Computed values

Crystal, Space group, Method, Calculated band gap [eV]
LuLaN2, R-3m, PBEsol, 0.00